Crystal, Symmetry, Case, Theory, WF [eV], expt.
GeNi2Sr, R-3m, "(10-14) surface, non-spin-polarized", r2SCAN, 3.39, -
Bi5Nd3Sc, P63/mcm, (11-20) surface, r²SCAN+rVV10, 3.70, -
rock salt hafnium carbide, Fm-3m, (100) surface, r2SCAN, 4.16, "work function 3.26 eV (single crystal, (100) face, emitter tip, from Fowler-Nordheim slope and energy distribution, field emission)"
GaHg2Mg5, I4/mcm, (112) surface, r2SCAN, 3.84, -
CaPt2Al2, I4/mmm, (101) surface, r2SCAN, 3.25, -
CaLi2O, P4/nmm, (110) surface, r2SCAN, 2.40, -
BaOs2Si2, Pnma, (001) surface, r2SCAN, 3.04, -
ZrSi2-type hafnium disilicide, -, (010) surface, r2SCAN, 4.25, HfSi2 (Cmcm): work function 4.51 eV (298 K)
C14 Mg2Sr, P63/mmc, (10-12) surface, r2SCAN, 2.74, -
Pd3Zn4, Immm, (017) surface, r2SCAN, 4.67, -
Si4Ti5, Pnma, (010) surface, r2SCAN, 5.07, -
CoNi2Pt, P4/mmm, (212) surface, r2SCAN, 4.72, -